Simulation summary

* non-crystalline In–Ga–Zn oxide with [In]:[Ga]:[Zn] = 1:3:2, O atom (bonded to 2 Ga and 2 Zn; 3.83 Å from the defect) at an O vacancy (charge +2; the missing O was bonded to 2 In, 1 Ga and 1 Zn; nearest metals In at 2.1 Å, Ga at 2.2 Å, Zn at 2.5 Å, Zn at 3.6 Å and In at 3.6 Å): DFT (r2SCAN) (remark: such values missed their lab check; a learned potential made the glass) ¹⁷O quadrupole coupling constant (C_Q) -3.14 MHz, η (EFG) 0.48
* Ga-Zn-O in the amorphous phase (Ga:Zn at. ratio 1:5), O atom (of a hydroxyl; neighbours Ga at 1.89 Å (which has 4 O), Zn at 1.96 Å (4 O); H at 0.988 Å; 0.99 Å from the defect) at interstitial H (charge +1; as a hydroxyl; nearest metals Ga at 2.3 Å, Zn at 2.6 Å, Ga at 2.7 Å, Zn at 2.9 Å and Zn at 3.1 Å): LAK on r2SCAN geometries (remark: such values missed their lab check; a learned potential made the glass) ¹⁷O quadrupole coupling constant (C_Q) -5.79 MHz, η (EFG) 0.76